Simulation summary

formula  symmetry  system  method  remark  enthalpy of formation [eV per atom]
tetragonal Ni-Cu-Al compound NiCu$_{2}$Al  #139  -  DFT-HSE06  -  -0.26
tetragonal Ca-Sc-Pt-Al compound CaScPt$_{2}$Al  #119  -  r2SCAN+SOC  -  -1.10
tetragonal Ba-Ca-Ga compound BaCaGa  #129  -  DFT-PBEsol  -  -0.27
monoclinic Mo$_{2}$SeTe$_{3}$  #12  free-standing 2D crystal, 1 ML  rMS-RPBEl  doubtful: it includes the strain energy of another functional's geometry  -0.38
MgHgZn2Se2S2  Cm  -  DFT-r2SCAN  -  -0.88
orthorhombic cesium potassium sulfide (Cs$_{5}$KS$_{6}$)  #38  -  PET-OMAD-S (machine-learned potential)  -  -0.99
La2GaAl2Ge  P-6m2  -  r2SCAN+SOC  doubtful: it includes the strain energy of another functional's geometry  -0.76
KRhSeS  C2/m  -  DFT-r2SCAN  -  -0.90
rhombohedral Y-Sc compound Y$_{3}$Sc$_{2}$  #166  -  PET-OMat-S (machine-learned potential)  -  0.07
monoclinic Ba$_{4}$C$_{4}$BrCl  #5  -  DFT (LDA)  doubtful: it includes the strain energy of another functional's geometry  -0.77
hexagonal chromium nitride (Cr$_{3}$N)  #182  -  DFT-r2SCAN  -  -0.08
Rh2AgGa2  P4/mbm  -  PET-MAD-S 1.6 (machine-learned potential)  -  -0.52